1. ZnP2 (space group R3m), using the HgP2 cell parameters: rev-vdW-DF2 elastic modulus C33 11.64 GPa, elastic modulus C44 1.68 GPa, Poisson's ratio (Hill) 0.208
2. Ba2BiI (space group P4/mmm): WC elastic modulus C33 99.32 GPa, elastic modulus C44 4.99 GPa, Poisson's ratio (Hill) 0.312, aggregate compressional wave velocity V_P 2.839 km/s, speed of sound (shear waves, polycrystal) 1.484 km/s, θ_D from the mean sound velocity 141.6 K
3. TiWInC (space group P6_3mc): PBEsol elastic modulus C33 300.8 GPa, elastic modulus C44 114.7 GPa, Poisson's ratio (Hill) 0.237, aggregate compressional wave velocity V_P 5.607 km/s, speed of sound (shear waves, polycrystal) 3.290 km/s, θ_D from the mean sound velocity 447.2 K
4. CsCrSe2 (space group R-3m): WC elastic modulus C33 91.78 GPa, elastic modulus C44 30.04 GPa, highest spin moment of any atom 2.826 Bohr magnetons, magnetocrystalline anisotropy per atom (positive favours an easy axis over an easy plane) 0.011 meV/atom, magnetocrystalline anisotropy constant K (K > 0 for an easy axis) 0.071 MJ/m³, local orbital moment on the most magnetic species -0.004 Bohr magnetons
5. LiSc4Ru2 (space group R-3m): HISS elastic modulus C33 135.5 GPa, elastic modulus C44 37.47 GPa, Poisson's ratio (Hill) 0.399, aggregate compressional wave velocity V_P 5.034 km/s, speed of sound (shear waves, polycrystal) 2.068 km/s, θ_D from the mean sound velocity 261.7 K
6. Nb3Mo2Al (space group P4/mmm): r2SCAN elastic modulus C33 289.0 GPa, elastic modulus C44 61.18 GPa, Poisson's ratio (Hill) 0.324, aggregate compressional wave velocity V_P 5.982 km/s, speed of sound (shear waves, polycrystal) 3.050 km/s, θ_D from the mean sound velocity 397.5 K
7. YScSb (space group I4/mmm): r2SCAN elastic modulus C33 141.8 GPa, elastic modulus C44 42.54 GPa, Poisson's ratio (Hill) 0.260, aggregate compressional wave velocity V_P 4.870 km/s, speed of sound (shear waves, polycrystal) 2.775 km/s, θ_D from the mean sound velocity 310.8 K
8. Ta3MoW2C3 (space group P3m1): PBEsol elastic modulus C33 535.2 GPa, elastic modulus C44 155.0 GPa, Poisson's ratio (Hill) 0.266, aggregate compressional wave velocity V_P 5.868 km/s, speed of sound (shear waves, polycrystal) 3.311 km/s, θ_D from the mean sound velocity 467.3 K